First-principles data

SnTiO4 in Cmm2, No. 35 was studied in r2SCAN (remark: without LO-TO splitting), where its maximum zone-center phonon frequency (no LO-TO splitting) equals 792 cm^-1. Within r²SCANh, Cd2GaNbO6 in P21/c (remark: without LO-TO splitting) is found to have a maximum zone-center phonon frequency (no LO-TO splitting) of 800 cm^-1. AlMgF5 in C2/c, No. 15 was studied in r2SCAN (remark: without LO-TO splitting), where its maximum zone-center phonon frequency (no LO-TO splitting) equals 762 cm^-1. AlLaLi2Se4 in I-42m, No. 121 was studied in r2SCAN (remark: without LO-TO splitting), where its maximum zone-center phonon frequency (no LO-TO splitting) equals 366 cm^-1. Within r²SCANh, cubic lead hafnate in Pm-3m, No. 221 (remark: without LO-TO splitting) is found to have a maximum zone-center phonon frequency (no LO-TO splitting) of 577 cm^-1. Within HSE06, Ti3PbO7 in Cm, No. 8 (remark: without LO-TO splitting) is found to have a maximum zone-center phonon frequency (no LO-TO splitting) of 952 cm^-1. Within r2SCAN, Mg7Si8O22(O2) in C2/m (remark: without LO-TO splitting) is found to have a maximum zone-center phonon frequency (no LO-TO splitting) of 1146 cm^-1. Within r²SCAN+rVV10, Ag2HgSiTe2Se2 in C2 (remark: without LO-TO splitting) is found to have a maximum zone-center phonon frequency (no LO-TO splitting) of 413 cm^-1. CoTiNb2O8 in C2 was studied in r²SCAN+U (remark: without LO-TO splitting), where its maximum zone-center phonon frequency (no LO-TO splitting) equals 827 cm^-1. PbTiO3 in Cmcm was studied in HSE06 (remark: without LO-TO splitting), where its maximum zone-center phonon frequency (no LO-TO splitting) equals 831 cm^-1. In experiments on PbTiO3 (tetragonal, P4mm), the highest zone-centre phonon is 794 cm⁻¹ (single crystal, A1(LO3) mode, Raman). Within HSE06+D3, RhTeI in R3m, No. 160 (remark: without LO-TO splitting) is found to have a maximum zone-center phonon frequency (no LO-TO splitting) of 235 cm^-1. InSbS3 in R3m, No. 160 was studied in r²SCAN+rVV10 (remark: without LO-TO splitting), where its maximum zone-center phonon frequency (no LO-TO splitting) equals 295 cm^-1.